Relaxed structures from a DFT study of these cases:
- the reaction Zn* + Cl* + HI(g) → ZnI* + HCl(g) at a top Zn atom (originally bonded to 4 Cl) on δ-ZnCl2(100)
- the reaction ZnI* + Cl* → Zn vacancy + ZnClI(g) at a top Zn atom (originally bonded to 4 Cl) on δ-ZnCl2(100)
- the reaction Zn* + 2 Cl* → Zn vacancy + ZnCl2(g) at a top Zn atom (originally bonded to 4 Cl) on δ-ZnCl2(100)
- the reaction Zn* + 2 Cl* + HI(g) → Zn vacancy + ZnClI(g) + HCl(g) at a top Zn atom (originally bonded to 4 Cl) on δ-ZnCl2(100)
- the vacancy left by removing a top Zn atom (originally bonded to 4 Cl) and 2 Cl on δ-ZnCl2(100)
- the etch reaction ZnCl2(s) + HI(g) → ZnClI(g) + HCl(g) of bulk ZnCl2 (Pna21)
- a top Zn atom (originally bonded to 4 Cl) carrying 1 I (the surface has 1 Cl fewer) on δ-ZnCl2(100)

They can include metastable forms and reference structures, such as a clean host or a free molecule. Learned potentials proposed many of the starting structures, and made any amorphous part.

A slab (47 Cl, 1 I and 24 Zn atoms), relaxed in r2SCAN+rVV10 with the first 25 atoms held:
72
Lattice="14.2558 0 0 6.3256 12.7756 0 0 0 30" pbc="T T F"
Cl 6.195 4.799 6
Cl 2.006 2.344 6.452
Cl 12.91 4.214 7.251
Cl 17.442 6.959 7.283
Cl 15.6 10.086 7.442
Zn 5.166 5.854 7.519
Cl 10.482 6.869 7.508
Cl 8.412 10.094 7.647
Cl 7.174 0.684 7.755
Zn 14.795 3.113 7.762
Cl 14.066 0.387 8.644
Zn 17.054 8.763 8.643
Zn 15.07 12.024 8.582
Zn 12.102 5.801 8.713
Zn 9.831 8.683 8.748
Cl 10.554 0.621 8.873
Cl 4.771 3.65 9.021
Cl 8.427 3.988 9.052
Cl 6.236 7.026 9.148
Cl 18.858 10.069 9.106
Zn 7.963 11.846 9.054
Zn 6.776 2.445 9.185
Cl 13.71 7.322 9.242
Cl 11.514 10.148 9.256
Cl 3.399 0.429 9.473
Zn 18.571 12.203 9.767
Cl 15.341 3.513 9.915
Zn 3.101 2.538 10.221
Zn 7.908 5.892 10.194
Zn 13.245 9.248 10.407
Cl 11.503 4.537 10.518
Cl 16.613 7.694 10.631
Cl 14.688 11.049 10.591
Cl 9.351 7.587 10.696
Cl 7.486 10.655 10.928
Cl 6.328 1.298 11.104
Cl 18.707 12.609 12.004
Cl 7.142 5.153 12.212
Cl 5.506 8.41 12.293
Cl 9.4 2.221 12.391
Cl 3.584 3.036 12.401
Cl 14.566 5.633 12.357
Zn 12.405 5 12.548
Cl 10.771 11.617 12.488
Zn 17.53 8.191 12.637
Cl 13.335 9.002 12.676
Zn 8.557 11.307 12.806
Zn 7.304 1.687 13.112
Cl 1.147 0.413 13.456
Cl 16.49 10.004 13.504
Cl 11.029 6.475 13.603
Cl 12.659 3.127 13.815
Zn 18.085 11.541 13.939
Cl 8.575 9.463 14.135
Zn 2.71 1.902 14.167
Cl 3.265 6.51 14.18
Cl 13.779 12.479 14.232
Zn 10.569 2.407 14.316
Zn 6.457 8.664 14.316
Zn 7.627 4.892 14.437
Zn 15.498 5.497 14.419
Zn 12.538 7.917 14.514
Cl 6.303 3.032 14.646
Zn 11.636 11.81 14.587
Cl 10.893 0.393 15.32
Cl 5.351 10.445 15.267
Cl 15.925 3.506 15.436
Cl 9.494 4.067 15.493
Cl 6.812 6.737 15.516
Cl 4.026 0.674 15.578
Cl 14.078 6.725 15.726
I 11.701 9.742 16.154

A slab (47 Cl, 1 I and 24 Zn atoms), relaxed in r2SCAN+rVV10 with the first 25 atoms held:
72
Lattice="14.2558 0 0 6.3256 12.7756 0 0 0 30" pbc="T T F"
Cl 6.195 4.799 6
Cl 2.006 2.344 6.452
Cl 12.91 4.214 7.251
Cl 17.442 6.959 7.283
Cl 15.6 10.086 7.442
Zn 5.166 5.854 7.519
Cl 10.482 6.869 7.508
Cl 8.412 10.094 7.647
Cl 7.174 0.684 7.755
Zn 14.795 3.113 7.762
Cl 14.066 0.387 8.644
Zn 17.054 8.763 8.643
Zn 15.07 12.024 8.582
Zn 12.102 5.801 8.713
Zn 9.831 8.683 8.748
Cl 10.554 0.621 8.873
Cl 4.771 3.65 9.021
Cl 8.427 3.988 9.052
Cl 6.236 7.026 9.148
Cl 18.858 10.069 9.106
Zn 7.963 11.846 9.054
Zn 6.776 2.445 9.185
Cl 13.71 7.322 9.242
Cl 11.514 10.148 9.256
Cl 3.399 0.429 9.473
Zn 18.573 12.203 9.76
Cl 15.344 3.522 9.914
Zn 3.099 2.537 10.228
Zn 7.91 5.893 10.193
Zn 13.246 9.252 10.399
Cl 11.491 4.559 10.524
Cl 16.631 7.674 10.626
Cl 14.692 11.049 10.59
Cl 9.346 7.593 10.695
Cl 7.463 10.647 10.918
Cl 6.358 1.307 11.128
Cl 18.695 12.648 11.984
Cl 7.164 5.151 12.216
Cl 5.54 8.365 12.297
Cl 9.413 2.268 12.403
Cl 3.569 3.009 12.413
Cl 14.556 5.663 12.362
Zn 12.386 5.056 12.547
Cl 10.754 11.601 12.484
Zn 17.564 8.159 12.626
Cl 13.367 8.988 12.661
Zn 8.531 11.317 12.789
Zn 7.315 1.712 13.152
Cl 1.109 0.428 13.399
Cl 16.572 10.012 13.461
Cl 10.983 6.499 13.612
Cl 12.668 3.196 13.821
Zn 18.166 11.547 13.925
Cl 8.578 9.481 14.13
Zn 2.668 1.889 14.183
Cl 3.239 6.519 14.209
Zn 10.596 2.427 14.319
Zn 6.477 8.647 14.322
Zn 15.446 5.543 14.443
Zn 7.605 4.887 14.453
Zn 12.464 7.984 14.487
Cl 6.216 3.075 14.627
Zn 11.515 11.665 14.631
I 13.976 12.369 14.614
Cl 11.111 0.449 15.334
Cl 5.387 10.431 15.277
Cl 15.894 3.531 15.43
Cl 9.457 4.033 15.515
Cl 6.812 6.734 15.539
Cl 3.884 0.541 15.596
Cl 14.029 6.842 15.711
Cl 11.562 9.646 15.759

A slab (47 Cl, 1 I and 24 Zn atoms), relaxed in r2SCAN+rVV10 with the first 25 atoms held:
72
Lattice="14.2558 0 0 6.3256 12.7756 0 0 0 30" pbc="T T F"
Cl 6.195 4.799 6
Cl 2.006 2.344 6.452
Cl 12.91 4.214 7.251
Cl 17.442 6.959 7.283
Cl 15.6 10.086 7.442
Zn 5.166 5.854 7.519
Cl 10.482 6.869 7.508
Cl 8.412 10.094 7.647
Cl 7.174 0.684 7.755
Zn 14.795 3.113 7.762
Cl 14.066 0.387 8.644
Zn 17.054 8.763 8.643
Zn 15.07 12.024 8.582
Zn 12.102 5.801 8.713
Zn 9.831 8.683 8.748
Cl 10.554 0.621 8.873
Cl 4.771 3.65 9.021
Cl 8.427 3.988 9.052
Cl 6.236 7.026 9.148
Cl 18.858 10.069 9.106
Zn 7.963 11.846 9.054
Zn 6.776 2.445 9.185
Cl 13.71 7.322 9.242
Cl 11.514 10.148 9.256
Cl 3.399 0.429 9.473
Zn 18.577 12.206 9.784
Cl 15.357 3.523 9.91
Zn 3.105 2.536 10.24
Zn 7.905 5.891 10.2
Zn 13.251 9.246 10.411
Cl 11.491 4.61 10.567
Cl 16.609 7.711 10.639
Cl 14.646 11.082 10.595
Cl 9.319 7.618 10.701
Cl 7.387 10.712 10.956
Cl 6.39 1.37 11.147
Cl 18.719 12.667 12.012
Cl 7.15 5.164 12.229
Cl 5.484 8.414 12.339
Cl 14.604 5.558 12.389
I 10.891 11.482 12.386
Cl 9.418 2.21 12.456
Cl 3.549 2.929 12.45
Zn 12.399 5.097 12.599
Cl 13.561 8.845 12.642
Zn 17.494 8.249 12.651
Zn 8.405 11.269 12.909
Zn 7.335 1.666 13.201
Cl 16.496 10.109 13.463
Cl 11.037 6.602 13.64
Cl 1.076 0.378 13.683
Cl 12.64 3.23 13.887
Zn 18.106 11.609 13.962
Cl 17.465 6.605 14.237
Zn 2.711 1.848 14.283
Cl 8.479 9.456 14.286
Zn 10.571 2.464 14.381
Zn 6.368 8.635 14.4
Zn 7.571 4.9 14.465
Zn 15.47 5.53 14.482
Zn 12.561 8.05 14.521
Cl 13.857 12.537 14.457
Cl 6.26 3.031 14.667
Zn 11.721 11.784 14.774
Cl 5.266 10.428 15.334
Cl 10.967 0.457 15.378
Cl 15.98 3.545 15.494
Cl 9.46 4.128 15.515
Cl 6.683 6.689 15.573
Cl 4.036 0.612 15.723
Cl 14.038 6.796 15.755
Cl 11.851 9.757 15.856

A molecule (1 Cl, 1 I and 1 Zn atoms), relaxed in r2SCAN+rVV10:
3
pbc="F F F"
Zn 0.059 0.081 -0.015
Cl 1.259 1.731 -0.336
I -1.318 -1.813 0.351
